Calculated properties

At the r2SCAN level, CaZnGa [P63/mmc] shows a reflectivity for light of wavelength 450 nm of 46 %, a reflectivity for light of wavelength 550 nm of 64 %, a reflectivity for light of wavelength 633 nm of 69 % and a reflectivity for light of wavelength 650 nm of 69 %.

At the r2SCAN level, Pu [P6_3/mmc, hexagonal] shows a reflectivity for light of wavelength 450 nm of 64 %, a reflectivity for light of wavelength 550 nm of 64 %, a reflectivity for light of wavelength 633 nm of 68 % and a reflectivity for light of wavelength 650 nm of 68 %.

At the r2SCAN level, Ta3PdN [Cmcm] shows a reflectivity for light of wavelength 450 nm of 54 %, a reflectivity for light of wavelength 550 nm of 56 %, a reflectivity for light of wavelength 633 nm of 55 % and a reflectivity for light of wavelength 650 nm of 55 %.

At the r2SCAN level, BaAgAu4In2 [R-3m] shows a reflectivity for light of wavelength 450 nm of 66 %, a reflectivity for light of wavelength 550 nm of 65 %, a reflectivity for light of wavelength 633 nm of 69 % and a reflectivity for light of wavelength 650 nm of 69 %.

At the r2SCAN level, SrPt2Cd4 [P42/mnm] shows a reflectivity for light of wavelength 450 nm of 53 %, a reflectivity for light of wavelength 550 nm of 57 %, a reflectivity for light of wavelength 633 nm of 64 % and a reflectivity for light of wavelength 650 nm of 64 %.

According to r2SCAN, Pd4SrSi4 [I4/m, tetragonal] has a reflectivity for light of wavelength 450 nm of 54 %, a reflectivity for light of wavelength 550 nm of 49 %, a reflectivity for light of wavelength 633 nm of 46 % and a reflectivity for light of wavelength 650 nm of 46 %.

According to r2SCAN, ZnPtHfSc [F-43m, cubic] has a reflectivity for light of wavelength 450 nm of 34 %, a reflectivity for light of wavelength 550 nm of 32 %, a reflectivity for light of wavelength 633 nm of 47 % and a reflectivity for light of wavelength 650 nm of 50 %.

At the r2SCAN level, NiMoW2B3 [Cmcm, orthorhombic] shows a reflectivity for light of wavelength 450 nm of 53 %, a reflectivity for light of wavelength 550 nm of 55 %, a reflectivity for light of wavelength 633 nm of 58 % and a reflectivity for light of wavelength 650 nm of 58 %.

At the r2SCAN level, SnZn2Au2 [I4/mmm, tetragonal] shows a reflectivity for light of wavelength 450 nm of 73 %, a reflectivity for light of wavelength 550 nm of 73 %, a reflectivity for light of wavelength 633 nm of 74 % and a reflectivity for light of wavelength 650 nm of 75 %.

At the r2SCAN level, In3AgPt2Y2La [Amm2, orthorhombic] shows a reflectivity for light of wavelength 450 nm of 51 %, a reflectivity for light of wavelength 550 nm of 50 %, a reflectivity for light of wavelength 633 nm of 55 % and a reflectivity for light of wavelength 650 nm of 57 %.

According to r2SCAN, CaTiPt2Zn [I-4m2] has a reflectivity for light of wavelength 450 nm of 48 %, a reflectivity for light of wavelength 550 nm of 44 %, a reflectivity for light of wavelength 633 nm of 46 % and a reflectivity for light of wavelength 650 nm of 46 %.

At the r2SCAN+rVV10 level, ZnIrBa3 [P2_1/m, monoclinic] shows a reflectivity for light of wavelength 450 nm of 46 %, a reflectivity for light of wavelength 550 nm of 44 %, a reflectivity for light of wavelength 633 nm of 42 % and a reflectivity for light of wavelength 650 nm of 42 %.

At the r2SCAN level, Mg5Ag5Ga2 [C2/m] shows a reflectivity for light of wavelength 450 nm of 76 %, a reflectivity for light of wavelength 550 nm of 74 %, a reflectivity for light of wavelength 633 nm of 74 % and a reflectivity for light of wavelength 650 nm of 74 %.

At the r2SCAN level, Rh4Ca3Ge4 [I-43m, cubic] shows a reflectivity for light of wavelength 450 nm of 46 %, a reflectivity for light of wavelength 550 nm of 42 %, a reflectivity for light of wavelength 633 nm of 43 % and a reflectivity for light of wavelength 650 nm of 43 %.

At the r2SCAN level, Pd3Ba2 [Cmce, orthorhombic] shows a reflectivity for light of wavelength 450 nm of 46 %, a reflectivity for light of wavelength 550 nm of 45 %, a reflectivity for light of wavelength 633 nm of 43 % and a reflectivity for light of wavelength 650 nm of 44 %.

According to r2SCAN, Sn4CuPd [I4/mcm, tetragonal] has a reflectivity for light of wavelength 450 nm of 72 %, a reflectivity for light of wavelength 550 nm of 72 %, a reflectivity for light of wavelength 633 nm of 73 % and a reflectivity for light of wavelength 650 nm of 73 %.

According to r2SCAN+rVV10, Y5SrTe6 [C2/m, monoclinic] has a reflectivity for light of wavelength 450 nm of 12 %, a reflectivity for light of wavelength 550 nm of 13 %, a reflectivity for light of wavelength 633 nm of 30 % and a reflectivity for light of wavelength 650 nm of 35 %.

At the r2SCAN level, LiCaSn [P-6m2] shows a reflectivity for light of wavelength 450 nm of 53 %, a reflectivity for light of wavelength 550 nm of 48 %, a reflectivity for light of wavelength 633 nm of 43 % and a reflectivity for light of wavelength 650 nm of 43 %.

According to r2SCAN, IrRh3 [Cmmm, orthorhombic] has a reflectivity for light of wavelength 450 nm of 77 %, a reflectivity for light of wavelength 550 nm of 82 %, a reflectivity for light of wavelength 633 nm of 81 % and a reflectivity for light of wavelength 650 nm of 81 %.

According to r2SCAN, Al4Au9Ag2 [P-3m1, trigonal] has a reflectivity for light of wavelength 450 nm of 63 %, a reflectivity for light of wavelength 550 nm of 77 %, a reflectivity for light of wavelength 633 nm of 81 % and a reflectivity for light of wavelength 650 nm of 81 %.

According to r2SCAN, Ca6RhPd5 [Cmmm] has a reflectivity for light of wavelength 450 nm of 50 %, a reflectivity for light of wavelength 550 nm of 64 %, a reflectivity for light of wavelength 633 nm of 72 % and a reflectivity for light of wavelength 650 nm of 73 %.

According to r2SCAN, BaPdAl [Pbcm] has a reflectivity for light of wavelength 450 nm of 49 %, a reflectivity for light of wavelength 550 nm of 59 %, a reflectivity for light of wavelength 633 nm of 60 % and a reflectivity for light of wavelength 650 nm of 60 %.

At the r2SCAN level, Pr6Pd13Cd4 [Im-3m] shows a reflectivity for light of wavelength 450 nm of 52 %, a reflectivity for light of wavelength 550 nm of 52 %, a reflectivity for light of wavelength 633 nm of 54 % and a reflectivity for light of wavelength 650 nm of 56 %.

According to r2SCAN, Al3Pt2Y [P6/mmm, hexagonal] has a reflectivity for light of wavelength 450 nm of 49 %, a reflectivity for light of wavelength 550 nm of 53 %, a reflectivity for light of wavelength 633 nm of 59 % and a reflectivity for light of wavelength 650 nm of 61 %.

According to r2SCAN, MgCuSi [P4/nmm] has a reflectivity for light of wavelength 450 nm of 46 %, a reflectivity for light of wavelength 550 nm of 19 %, a reflectivity for light of wavelength 633 nm of 52 % and a reflectivity for light of wavelength 650 nm of 56 %.

According to r2SCAN, CuCo2MnN [P4/mmm, tetragonal] has a reflectivity for light of wavelength 450 nm of 49 %, a reflectivity for light of wavelength 550 nm of 47 %, a reflectivity for light of wavelength 633 nm of 50 % and a reflectivity for light of wavelength 650 nm of 51 %.

At the r2SCAN level, Nb3CoB7 [Cmcm] shows a reflectivity for light of wavelength 450 nm of 50 %, a reflectivity for light of wavelength 550 nm of 60 %, a reflectivity for light of wavelength 633 nm of 62 % and a reflectivity for light of wavelength 650 nm of 63 %.

According to r2SCAN, Zr4ZnAs [P4/mcc] has a reflectivity for light of wavelength 450 nm of 49 %, a reflectivity for light of wavelength 550 nm of 56 %, a reflectivity for light of wavelength 633 nm of 56 % and a reflectivity for light of wavelength 650 nm of 56 %.

At the r2SCAN level, Pt2ThAc [R-3m, rhombohedral] shows a reflectivity for light of wavelength 450 nm of 58 %, a reflectivity for light of wavelength 550 nm of 77 %, a reflectivity for light of wavelength 633 nm of 67 % and a reflectivity for light of wavelength 650 nm of 65 %.

At the r2SCAN level, Zn7GaAl4 [P-3m1] shows a reflectivity for light of wavelength 450 nm of 85 %, a reflectivity for light of wavelength 550 nm of 82 %, a reflectivity for light of wavelength 633 nm of 82 % and a reflectivity for light of wavelength 650 nm of 82 %.

According to r2SCAN, FePt6Ag [P4/mmm] has a reflectivity for light of wavelength 450 nm of 69 %, a reflectivity for light of wavelength 550 nm of 71 %, a reflectivity for light of wavelength 633 nm of 72 % and a reflectivity for light of wavelength 650 nm of 72 %.

According to r2SCAN, RuSc2Y [Immm, orthorhombic] has a reflectivity for light of wavelength 450 nm of 48 %, a reflectivity for light of wavelength 550 nm of 48 %, a reflectivity for light of wavelength 633 nm of 46 % and a reflectivity for light of wavelength 650 nm of 47 %.